Calculated properties

Diffusion of Ru-site Re via Ru vacancies in hcp elemental ruthenium in P6<sub>3</sub>/mmc, no. 194 (path: the lowest for long-range travel) was studied in DFT-r2SCAN (remark: a rival form or path lies close; the same calculation in PBEsol missed its lab check), where its lowest principal value of the migration dipole tensor, P<sub>saddle</sub> − ⟨P<sub>ground</sub>⟩ with the ground state averaged over its orientations (positive when it dilates the lattice) equals 1.2 eV, its intermediate principal value of the saddle-point elastic dipole tensor relative to the orientation-averaged ground state (positive = expansive) equals 2.0 eV and its ΔP<sub>max</sub>, largest principal elastic dipole of the transition state after subtracting the orientation-averaged ground-state dipole (positive for dilatation of the crystal) equals 13.9 eV. Ta migration by the vacancy mechanism in Rh in Fm-3m (path: the lowest for long-range travel, on Rh's site, paired with a vacancy of Rh) was studied in DFT-r2SCAN (remark: a rival form or path lies close; the same calculation in PBEsol missed its lab check), where its lowest principal value of the migration dipole tensor, P<sub>saddle</sub> − ⟨P<sub>ground</sub>⟩ with the ground state averaged over its orientations (positive when it dilates the lattice) equals -1.6 eV, its intermediate principal value of the saddle-point elastic dipole tensor relative to the orientation-averaged ground state (positive = expansive) equals 3.5 eV and its ΔP<sub>max</sub>, largest principal elastic dipole of the transition state after subtracting the orientation-averaged ground-state dipole (positive for dilatation of the crystal) equals 13.8 eV. Sn migration by the interstitial mechanism in hexagonal La2O3 in P-3m1 (path: the lowest for long-range travel within one plane, charge +4) was studied in DFT-PBEsol (remark: a rival form or path lies close; not checked against measurements), where its lowest principal value of the migration dipole tensor, P<sub>saddle</sub> − ⟨P<sub>ground</sub>⟩ with the ground state averaged over its orientations (positive when it dilates the lattice) equals 1.2 eV, its intermediate principal value of the saddle-point elastic dipole tensor relative to the orientation-averaged ground state (positive = expansive) equals 6.2 eV and its ΔP<sub>max</sub>, largest principal elastic dipole of the transition state after subtracting the orientation-averaged ground-state dipole (positive for dilatation of the crystal) equals 11.8 eV. Within DFT-HSE06, migration of the Ag interstitial in 2H-aluminium nitride (path: the lowest for long-range travel within one plane, charge +1) (remark: not checked against measurements) is found to have a lowest principal value of the migration dipole tensor, P<sub>saddle</sub> − ⟨P<sub>ground</sub>⟩ with the ground state averaged over its orientations (positive when it dilates the lattice) of 1.2 eV, an intermediate principal value of the saddle-point elastic dipole tensor relative to the orientation-averaged ground state (positive = expansive) of 3.6 eV and a ΔP<sub>max</sub>, largest principal elastic dipole of the transition state after subtracting the orientation-averaged ground-state dipole (positive for dilatation of the crystal) of 4.9 eV. Diffusion of Ta-site Mn via Ta vacancies in bcc elemental tantalum (path: the lowest for long-range travel) was studied in RPBE (remark: the same calculation in PBEsol missed its lab check), where its lowest principal value of the migration dipole tensor, P<sub>saddle</sub> − ⟨P<sub>ground</sub>⟩ with the ground state averaged over its orientations (positive when it dilates the lattice) equals 5.4 eV, its intermediate principal value of the saddle-point elastic dipole tensor relative to the orientation-averaged ground state (positive = expansive) equals 5.4 eV and its ΔP<sub>max</sub>, largest principal elastic dipole of the transition state after subtracting the orientation-averaged ground-state dipole (positive for dilatation of the crystal) equals 5.7 eV. Migration of the Fe interstitial in diamond cubic elemental silicon (path: the lowest for long-range travel, charge 0) was studied in DFT-PBEsol (remark: the same calculation in r2SCAN missed its lab check), where its lowest principal value of the migration dipole tensor, P<sub>saddle</sub> − ⟨P<sub>ground</sub>⟩ with the ground state averaged over its orientations (positive when it dilates the lattice) equals 2.2 eV, its intermediate principal value of the saddle-point elastic dipole tensor relative to the orientation-averaged ground state (positive = expansive) equals 2.6 eV and its ΔP<sub>max</sub>, largest principal elastic dipole of the transition state after subtracting the orientation-averaged ground-state dipole (positive for dilatation of the crystal) equals 5.8 eV. Within DFT-PBEsol, diffusion of O-site N via O vacancies in cubic scandium sesquioxide in Ia-3, no. 206 (path: the lowest for long-range travel, charge +1) (remark: a rival form or path lies close; not checked against measurements) is found to have a lowest principal value of the migration dipole tensor, P<sub>saddle</sub> − ⟨P<sub>ground</sub>⟩ with the ground state averaged over its orientations (positive when it dilates the lattice) of -0.6 eV, an intermediate principal value of the saddle-point elastic dipole tensor relative to the orientation-averaged ground state (positive = expansive) of 3.4 eV and a ΔP<sub>max</sub>, largest principal elastic dipole of the transition state after subtracting the orientation-averaged ground-state dipole (positive for dilatation of the crystal) of 10.2 eV. Within DFT-HSE06, diffusion of N-site As via N vacancies in wurtzite gallium mononitride in P6<sub>3</sub>mc, no. 186 (path: the lowest for long-range travel, charge +1) (remark: a rival form or path lies close; not checked against measurements) is found to have a lowest principal value of the migration dipole tensor, P<sub>saddle</sub> − ⟨P<sub>ground</sub>⟩ with the ground state averaged over its orientations (positive when it dilates the lattice) of -2.5 eV, an intermediate principal value of the saddle-point elastic dipole tensor relative to the orientation-averaged ground state (positive = expansive) of 1.7 eV and a ΔP<sub>max</sub>, largest principal elastic dipole of the transition state after subtracting the orientation-averaged ground-state dipole (positive for dilatation of the crystal) of 17.3 eV. Within DFT-r2SCAN, migration of the Ni interstitial in 4H-carborundum (path: the lowest for long-range travel within one plane, charge 0) (remark: not checked against measurements) is found to have a lowest principal value of the migration dipole tensor, P<sub>saddle</sub> − ⟨P<sub>ground</sub>⟩ with the ground state averaged over its orientations (positive when it dilates the lattice) of -0.1 eV, an intermediate principal value of the saddle-point elastic dipole tensor relative to the orientation-averaged ground state (positive = expansive) of 7.8 eV and a ΔP<sub>max</sub>, largest principal elastic dipole of the transition state after subtracting the orientation-averaged ground-state dipole (positive for dilatation of the crystal) of 13.5 eV. F migration by the interstitial mechanism in monoclinic HfO2 in P21/c (path: the lowest for long-range travel within one plane, charge -1) was studied in DFT-PBEsol (remark: not checked against measurements), where its lowest principal value of the migration dipole tensor, P<sub>saddle</sub> − ⟨P<sub>ground</sub>⟩ with the ground state averaged over its orientations (positive when it dilates the lattice) equals 6.1 eV, its intermediate principal value of the saddle-point elastic dipole tensor relative to the orientation-averaged ground state (positive = expansive) equals 13.7 eV and its ΔP<sub>max</sub>, largest principal elastic dipole of the transition state after subtracting the orientation-averaged ground-state dipole (positive for dilatation of the crystal) equals 19.1 eV. Within DFT-PBEsol, diffusion of Ni-site Co via Ni vacancies in B31 nickel monosilicide (path: the lowest for long-range travel along one line) (remark: a rival form or path lies close; not checked against measurements) is found to have a lowest principal value of the migration dipole tensor, P<sub>saddle</sub> − ⟨P<sub>ground</sub>⟩ with the ground state averaged over its orientations (positive when it dilates the lattice) of -4.0 eV, an intermediate principal value of the saddle-point elastic dipole tensor relative to the orientation-averaged ground state (positive = expansive) of 0.0 eV and a ΔP<sub>max</sub>, largest principal elastic dipole of the transition state after subtracting the orientation-averaged ground-state dipole (positive for dilatation of the crystal) of 10.7 eV. Within DFT-r2SCAN, migration of the Cu interstitial in hafnium zirconate in Pc, no. 7 (an ordered alloy, path: the lowest for long-range travel along one line, charge +2) (remark: a rival form or path lies close; the supercell may bias an open shell's anisotropy; not checked against measurements) is found to have a lowest principal value of the migration dipole tensor, P<sub>saddle</sub> − ⟨P<sub>ground</sub>⟩ with the ground state averaged over its orientations (positive when it dilates the lattice) of -4.0 eV, an intermediate principal value of the saddle-point elastic dipole tensor relative to the orientation-averaged ground state (positive = expansive) of 1.2 eV and a ΔP<sub>max</sub>, largest principal elastic dipole of the transition state after subtracting the orientation-averaged ground-state dipole (positive for dilatation of the crystal) of 12.9 eV. Within DFT-HSE06, migration of the Cu interstitial in wurtzite zinc monoxide (path: the lowest for long-range travel within one plane, charge +1) (remark: a rival form or path lies close; not checked against measurements) is found to have a lowest principal value of the migration dipole tensor, P<sub>saddle</sub> − ⟨P<sub>ground</sub>⟩ with the ground state averaged over its orientations (positive when it dilates the lattice) of -4.4 eV, an intermediate principal value of the saddle-point elastic dipole tensor relative to the orientation-averaged ground state (positive = expansive) of -2.4 eV and a ΔP<sub>max</sub>, largest principal elastic dipole of the transition state after subtracting the orientation-averaged ground-state dipole (positive for dilatation of the crystal) of -1.2 eV. Diffusion of Ti-site Sn via Ti vacancies in C54-titanium disilicide (path: the lowest for long-range travel along one line) was studied in DFT-r2SCAN (remark: a rival form or path lies close; not checked against measurements), where its lowest principal value of the migration dipole tensor, P<sub>saddle</sub> − ⟨P<sub>ground</sub>⟩ with the ground state averaged over its orientations (positive when it dilates the lattice) equals 0.6 eV, its intermediate principal value of the saddle-point elastic dipole tensor relative to the orientation-averaged ground state (positive = expansive) equals 8.6 eV and its ΔP<sub>max</sub>, largest principal elastic dipole of the transition state after subtracting the orientation-averaged ground-state dipole (positive for dilatation of the crystal) equals 16.5 eV. Within DFT-PBEsol, migration of the Ta interstitial in zinc-blende SiGe in F-43m, no. 216 (an ordered alloy, path: the lowest for long-range travel, charge +1) (remark: not checked against measurements) is found to have a lowest principal value of the migration dipole tensor, P<sub>saddle</sub> − ⟨P<sub>ground</sub>⟩ with the ground state averaged over its orientations (positive when it dilates the lattice) of 5.1 eV, an intermediate principal value of the saddle-point elastic dipole tensor relative to the orientation-averaged ground state (positive = expansive) of 5.6 eV and a ΔP<sub>max</sub>, largest principal elastic dipole of the transition state after subtracting the orientation-averaged ground-state dipole (positive for dilatation of the crystal) of 12.0 eV. Within DFT-r2SCAN, migration of the Ge interstitial in quartz (silicon(IV) oxide) in P3<sub>2</sub>21, no. 154 (path: the lowest for long-range travel along one line, charge +2) (remark: not checked against measurements) is found to have a lowest principal value of the migration dipole tensor, P<sub>saddle</sub> − ⟨P<sub>ground</sub>⟩ with the ground state averaged over its orientations (positive when it dilates the lattice) of -3.7 eV, an intermediate principal value of the saddle-point elastic dipole tensor relative to the orientation-averaged ground state (positive = expansive) of -0.1 eV and a ΔP<sub>max</sub>, largest principal elastic dipole of the transition state after subtracting the orientation-averaged ground-state dipole (positive for dilatation of the crystal) of 3.1 eV. Migration of the Cr interstitial in baddeleyite (zirconium(IV) oxide) (path: the lowest for long-range travel along one line, charge +3) was studied in DFT-PBEsol (remark: a rival form or path lies close; the supercell may bias an open shell's anisotropy; not checked against measurements), where its lowest principal value of the migration dipole tensor, P<sub>saddle</sub> − ⟨P<sub>ground</sub>⟩ with the ground state averaged over its orientations (positive when it dilates the lattice) equals -2.5 eV, its intermediate principal value of the saddle-point elastic dipole tensor relative to the orientation-averaged ground state (positive = expansive) equals 10.3 eV and its ΔP<sub>max</sub>, largest principal elastic dipole of the transition state after subtracting the orientation-averaged ground-state dipole (positive for dilatation of the crystal) equals 16.0 eV. Al migration by the vacancy mechanism in Al in Fm-3m (path: a nearest-neighbour hop) was studied in DFT-PBEsol (remark: this method missed its lab check), where its lowest principal value of the migration dipole tensor, P<sub>saddle</sub> − ⟨P<sub>ground</sub>⟩ with the ground state averaged over its orientations (positive when it dilates the lattice) equals -0.1 eV, its intermediate principal value of the saddle-point elastic dipole tensor relative to the orientation-averaged ground state (positive = expansive) equals 0.5 eV and its ΔP<sub>max</sub>, largest principal elastic dipole of the transition state after subtracting the orientation-averaged ground-state dipole (positive for dilatation of the crystal) equals 4.6 eV. Migration of the Mg interstitial in cubic boron monoarsenide (path: the lowest for long-range travel, charge +2) was studied in DFT-PBEsol (remark: not checked against measurements), where its lowest principal value of the migration dipole tensor, P<sub>saddle</sub> − ⟨P<sub>ground</sub>⟩ with the ground state averaged over its orientations (positive when it dilates the lattice) equals -5.7 eV, its intermediate principal value of the saddle-point elastic dipole tensor relative to the orientation-averaged ground state (positive = expansive) equals 7.8 eV and its ΔP<sub>max</sub>, largest principal elastic dipole of the transition state after subtracting the orientation-averaged ground-state dipole (positive for dilatation of the crystal) equals 7.8 eV. Migration of the N interstitial in zinc-blende gallium monoarsenide (path: the lowest for long-range travel, charge 0) was studied in DFT-r2SCAN (remark: this method missed its lab check), where its lowest principal value of the migration dipole tensor, P<sub>saddle</sub> − ⟨P<sub>ground</sub>⟩ with the ground state averaged over its orientations (positive when it dilates the lattice) equals -2.2 eV, its intermediate principal value of the saddle-point elastic dipole tensor relative to the orientation-averaged ground state (positive = expansive) equals -1.2 eV and its ΔP<sub>max</sub>, largest principal elastic dipole of the transition state after subtracting the orientation-averaged ground-state dipole (positive for dilatation of the crystal) equals 5.5 eV. Migration of the H interstitial in zinc-blende gallium monophosphide (path: the lowest for long-range travel, charge +1) was studied in DFT-HSE06 (remark: not checked against measurements), where its lowest principal value of the migration dipole tensor, P<sub>saddle</sub> − ⟨P<sub>ground</sub>⟩ with the ground state averaged over its orientations (positive when it dilates the lattice) equals -7.3 eV, its intermediate principal value of the saddle-point elastic dipole tensor relative to the orientation-averaged ground state (positive = expansive) equals -1.7 eV and its ΔP<sub>max</sub>, largest principal elastic dipole of the transition state after subtracting the orientation-averaged ground-state dipole (positive for dilatation of the crystal) equals -1.7 eV. Migration of the Ag interstitial in CuAu-type InGaAs<sub>2</sub> (an ordered alloy, path: the lowest for long-range travel, charge +1) was studied in DFT-HSE06 (remark: a rival form or path lies close; not checked against measurements), where its lowest principal value of the migration dipole tensor, P<sub>saddle</sub> − ⟨P<sub>ground</sub>⟩ with the ground state averaged over its orientations (positive when it dilates the lattice) equals -0.8 eV, its intermediate principal value of the saddle-point elastic dipole tensor relative to the orientation-averaged ground state (positive = expansive) equals 1.7 eV and its ΔP<sub>max</sub>, largest principal elastic dipole of the transition state after subtracting the orientation-averaged ground-state dipole (positive for dilatation of the crystal) equals 3.1 eV. Diffusion of Al-site Sc via Al vacancies in alpha-aluminum(III) oxide (path: the lowest for long-range travel, charge -3) was studied in DFT-r2SCAN (remark: a rival form or path lies close; not checked against measurements), where its lowest principal value of the migration dipole tensor, P<sub>saddle</sub> − ⟨P<sub>ground</sub>⟩ with the ground state averaged over its orientations (positive when it dilates the lattice) equals -0.6 eV, its intermediate principal value of the saddle-point elastic dipole tensor relative to the orientation-averaged ground state (positive = expansive) equals 9.3 eV and its ΔP<sub>max</sub>, largest principal elastic dipole of the transition state after subtracting the orientation-averaged ground-state dipole (positive for dilatation of the crystal) equals 14.5 eV. Within DFT-PBEsol, migration of the Na interstitial in cuprite red copper oxide (path: the lowest for long-range travel, charge +1) (remark: not checked against measurements) is found to have a lowest principal value of the migration dipole tensor, P<sub>saddle</sub> − ⟨P<sub>ground</sub>⟩ with the ground state averaged over its orientations (positive when it dilates the lattice) of -4.0 eV, an intermediate principal value of the saddle-point elastic dipole tensor relative to the orientation-averaged ground state (positive = expansive) of -3.7 eV and a ΔP<sub>max</sub>, largest principal elastic dipole of the transition state after subtracting the orientation-averaged ground-state dipole (positive for dilatation of the crystal) of 1.7 eV.